Simulation summary

r²SCAN predicts that Ca2MgCu4Ge3 (P-4m2) has a formation energy from the elements of -0.35 eV/atom.
r²SCAN predicts that Pd$_3$Pt$_3$Ag$_2$ (#12) has a formation energy from the elements of -0.02 eV/atom.
r2SCAN+rVV10 predicts that C11H13N2O5PZn (P21) has a formation energy from the elements of -0.51 eV/atom.
r2SCAN+rVV10 predicts that CsNaGa$_2$I$_8$ (#148) has a formation energy from the elements of -0.96 eV/atom.
r2SCAN+rVV10 predicts that C$_8$H$_{13}$CuN$_5$O$_7$ (#2) has a formation energy from the elements of -0.54 eV/atom.
r²SCAN predicts that Ta$_4$Fe$_4$Si$_7$ (#139) has a formation energy from the elements of -0.47 eV/atom.
r2SCAN+rVV10 predicts that SmYS2Br2 (Pmm2) has a formation energy from the elements of -2.29 eV/atom.
r2SCAN+U+rVV10 predicts that Cu(HSeO$_3$)$_2$·2H$_2$O (#14) has a formation energy from the elements of -0.98 eV/atom.
r²SCAN predicts that CoIr2Se6 (Pnnm) has a formation energy from the elements of -0.31 eV/atom.
r2SCAN+rVV10 predicts that CaN$_2$Br$_2$ (#12) has a formation energy from the elements of -1.39 eV/atom.
r²SCAN predicts that LaRhAuAl2 (P4/nmm) has a formation energy from the elements of -0.92 eV/atom.
r²SCAN predicts that Mn3RhPt4 (Cmmm) has a formation energy from the elements of -0.58 eV/atom.
r²SCAN gives BaPtGe$_2$ (#63) a formation energy from the elements of -0.75 eV/atom.
r²SCAN gives Pd$_6$Ag$_5$Au (#65) a formation energy from the elements of -0.07 eV/atom.
r²SCAN predicts that Li$_2$CaHgCl$_6$ (#146) has a formation energy from the elements of -1.86 eV/atom.
r2SCAN+U gives V3O4F2 (P-1) a formation energy from the elements of -2.70 eV/atom.